Relaxed structures from a DFT study of one Si atom on free-standing monolayer h-BN with a four-atom hole (one N and its three neighbours) whose 6 rim atoms are replaced by O

They can include metastable forms, forms that only their symmetry keeps from distorting, and reference structures, such as a clean host or a free molecule. Many lattices were held, and may come from another functional. Learned potentials proposed many of the starting structures, and made any amorphous part.

A sheet (33 B, 29 N, 6 O and 1 Si atoms, net moment 2 μB), relaxed in r2SCAN+rVV10:
69
Lattice="14.9898 0 0 -7.4949 12.9816 0 0 0 14" pbc="T T F"
N 7.5 8.71 5.845
B 6.226 9.417 5.831
O -6.14 10.797 5.845
O 6.15 10.799 5.792
B 4.973 11.506 5.812
O 4.946 12.884 5.779
B 3.717 0.652 5.887
B 6.245 0.701 5.884
B 8.752 0.702 5.88
B 11.278 0.651 5.862
N 3.693 2.109 5.909
N 6.236 2.143 5.885
N 8.761 2.144 5.882
N 11.304 2.109 5.915
B 4.966 2.846 5.896
B 10.028 2.847 5.9
B 7.498 2.865 5.884
N 2.497 4.308 5.924
N 4.993 4.298 5.892
N 7.499 4.31 5.883
N 10.005 4.298 5.905
B -1.247 5.044 5.947
B 1.259 5.045 5.919
B 3.75 5.028 5.898
B 6.248 5.034 5.882
B 8.749 5.034 5.888
B 11.247 5.027 5.913
N -1.246 6.476 5.905
N 1.256 6.479 5.889
N 3.755 6.473 5.881
N 6.256 6.488 5.871
N 8.743 6.488 5.875
N 11.245 6.47 5.888
B -2.495 7.192 5.889
B 0.005 7.196 5.889
B 2.506 7.194 5.88
B 5.004 7.202 5.869
B 7.499 7.239 5.863
B 9.996 7.2 5.874
N -4.989 8.644 5.863
N -2.488 8.63 5.873
N 0.005 8.634 5.874
N 2.498 8.632 5.871
N 5 8.646 5.854
B -3.732 9.349 5.868
B -1.241 9.354 5.873
B 1.251 9.355 5.871
B 3.742 9.352 5.861
B 8.774 9.415 5.85
N -3.718 10.785 5.869
N -1.237 10.796 5.871
N 1.247 10.797 5.87
N 3.729 10.789 5.856
B -4.962 11.504 5.86
B -2.481 11.515 5.874
B 0.005 11.521 5.874
B 2.49 11.515 5.865
O -4.938 12.88 5.862
N -2.498 12.957 5.881
N 0.004 12.965 5.88
N 2.507 12.958 5.867
O 1.214 2.236 6.016
B 2.452 2.862 5.95
B 12.523 2.872 6.04
N -2.487 4.305 5.955
N 0.005 4.336 5.953
B 0.037 2.918 6.077
O -1.197 2.227 6.199
Si 13.81 1.622 8.221

A sheet (33 B, 29 N, 6 O and 1 Si atoms), relaxed in r2SCAN+rVV10:
69
Lattice="14.9898 0 0 -7.4949 12.9816 0 0 0 14" pbc="T T F"
O 1.25 2.291 6.083
O -1.127 2.181 6.252
B 0.055 2.928 6.27
B 2.469 2.902 6.294
B 3.706 0.673 6.429
N 3.695 2.133 6.369
B 4.962 2.872 6.44
N 2.501 4.34 6.438
B 6.226 0.72 6.451
B 8.719 0.724 6.481
N 6.223 2.163 6.454
N 8.733 2.162 6.491
B 7.482 2.889 6.504
N 4.99 4.326 6.499
B 1.252 5.057 6.537
B 3.75 5.059 6.518
B -2.492 11.528 6.542
B -0.013 11.535 6.527
O -4.948 12.896 6.478
N -2.513 12.971 6.464
N -0.019 12.977 6.463
N 2.471 12.968 6.545
N 11.241 2.122 6.618
B 10.003 2.869 6.588
N 0.005 4.329 6.555
N 7.491 4.334 6.578
B 6.245 5.059 6.579
N 1.253 6.492 6.632
N 3.754 6.503 6.61
B 2.499 7.215 6.634
B -1.252 9.362 6.643
B 1.238 9.366 6.628
O -6.146 10.812 6.62
N -3.726 10.798 6.602
N -1.25 10.805 6.564
N 1.233 10.809 6.576
B -4.967 11.522 6.568
B 2.466 11.534 6.615
B 11.182 0.715 6.688
N 9.994 4.314 6.723
B 8.748 5.051 6.679
N 6.251 6.517 6.662
N 8.736 6.508 6.732
B -0.007 7.195 6.678
B 5.001 7.231 6.671
B 7.497 7.262 6.719
N -2.493 8.635 6.708
N -0.004 8.641 6.651
N -4.991 8.655 6.727
N 2.495 8.659 6.658
N 4.995 8.683 6.745
B -3.735 9.359 6.683
B 3.736 9.382 6.711
B 8.776 9.432 6.708
N 3.721 10.833 6.73
B -1.263 5.015 6.774
B 11.265 5.007 6.84
N -1.249 6.467 6.75
N 11.246 6.468 6.803
B -2.497 7.189 6.77
B 10 7.204 6.76
N 7.492 8.741 6.76
B 6.223 9.446 6.816
O 6.131 10.843 6.946
B 4.957 11.532 6.895
N 12.509 4.279 6.957
O 4.902 12.964 6.996
B 12.527 2.774 7.06
Si 13.707 1.317 7.917

A sheet (33 B, 29 N, 6 O and 1 Si atoms), relaxed in r2SCAN+rVV10:
69
Lattice="14.9898 0 0 -7.4949 12.9816 0 0 0 14" pbc="T T F"
N 4.982 -0.001 6.996
N 7.483 0.008 7.003
N 9.984 -0.001 6.997
Si 14.979 0.005 6.971
B 3.708 0.68 6.984
B 6.23 0.727 6.996
B 8.736 0.727 6.996
B 11.259 0.68 6.986
N 3.673 2.133 6.983
N 11.293 2.133 6.985
N 6.22 2.168 6.987
N 8.747 2.168 6.989
O -1.21 2.277 6.981
O 1.186 2.277 6.98
B 2.432 2.89 6.987
B 4.949 2.87 6.986
B 7.483 2.888 6.987
B 10.017 2.87 6.987
B 12.535 2.89 6.987
B -0.012 2.957 6.989
N -2.503 4.334 6.998
N 2.479 4.334 6.998
N 4.976 4.322 6.988
N 7.483 4.333 6.984
N 9.99 4.322 6.989
N -0.012 4.377 7.005
B -1.266 5.075 7.008
B 1.243 5.075 7.009
B 3.734 5.051 6.997
B 6.232 5.055 6.986
B 8.734 5.055 6.986
B 11.233 5.051 6.997
N -1.263 6.507 7.019
N 1.24 6.507 7.02
N 3.738 6.496 7.003
N 6.24 6.51 6.987
N 8.727 6.51 6.987
N 11.229 6.495 7.003
B -2.512 7.217 7.014
B -0.012 7.223 7.024
B 2.488 7.217 7.015
B 4.987 7.221 6.995
B 9.98 7.221 6.995
B 7.483 7.259 6.985
N -5.004 8.666 6.995
N -2.502 8.653 7.018
N -0.012 8.66 7.029
N 2.479 8.653 7.02
N 4.981 8.666 6.996
N 7.484 8.732 6.981
B -3.743 9.366 7.006
B -1.257 9.379 7.023
B 1.233 9.379 7.024
B 3.72 9.367 7.008
B 6.207 9.429 6.984
B 8.76 9.429 6.982
O -6.138 10.814 6.971
N -3.721 10.802 7.002
N -1.251 10.82 7.018
N 1.227 10.82 7.019
N 3.697 10.802 7.005
O 6.115 10.814 6.978
B -4.951 11.512 6.983
B -2.489 11.539 7.006
B -0.012 11.547 7.014
B 2.466 11.539 7.008
B 4.928 11.512 6.988
O -4.94 12.889 6.974
O 4.917 12.889 6.98

A sheet (33 B, 29 N, 6 O and 1 Si atoms, net moment 2 μB), relaxed in r2SCAN+rVV10:
69
Lattice="14.9898 0 0 -7.4949 12.9816 0 0 0 14" pbc="T T F"
O -1.207 2.256 5.758
O 1.202 2.256 5.798
B 0.001 2.921 5.813
N 7.498 0.006 5.943
B 3.712 0.673 5.912
B 6.241 0.723 5.931
N 3.685 2.13 5.895
N 11.305 2.135 5.92
N 6.232 2.164 5.922
N 8.76 2.166 5.933
B 2.436 2.88 5.865
B 4.959 2.866 5.913
B 7.495 2.886 5.924
B 10.028 2.871 5.916
B 12.555 2.887 5.858
N -2.489 4.33 5.877
N 2.491 4.327 5.902
N 4.988 4.318 5.92
N 7.496 4.33 5.916
N 10.003 4.321 5.899
N 0 4.357 5.876
B 3.744 5.045 5.924
B 11.248 5.049 5.901
B -1.248 5.066 5.89
B 1.251 5.063 5.906
B 6.244 5.052 5.924
B 8.747 5.054 5.911
N -3.747 6.494 5.918
N -1.248 6.501 5.921
N 1.252 6.5 5.935
N 3.751 6.492 5.943
N 6.253 6.507 5.937
N 8.741 6.508 5.92
B -2.497 7.215 5.928
B 0.003 7.218 5.937
B 2.501 7.213 5.947
B 9.994 7.221 5.926
B 7.497 7.256 5.937
N -4.991 8.665 5.939
N -2.489 8.653 5.944
B -3.733 9.371 5.945
B 8.773 9.435 5.94
O -6.144 10.816 5.923
B -4.965 11.525 5.931
B -2.484 11.537 5.946
O -4.941 12.898 5.913
N -2.501 12.978 5.931
N 10.003 0 5.993
B 8.749 0.726 5.953
B 5 7.218 5.952
N 0.004 8.658 5.954
N 2.496 8.653 5.961
N 4.997 8.663 5.976
N 7.498 8.727 5.953
B -1.243 9.378 5.952
B 1.25 9.377 5.964
B 3.74 9.367 5.979
B 6.227 9.426 5.993
N -3.72 10.807 5.951
N -1.238 10.819 5.953
N 1.248 10.821 5.973
N 3.726 10.808 6.004
O 6.15 10.812 6.048
B 0.003 11.545 5.957
B 2.488 11.538 6
B 11.255 0.699 6.06
B 4.971 11.491 6.111
O 4.954 12.906 6.221
Si 13.007 0.247 8.242
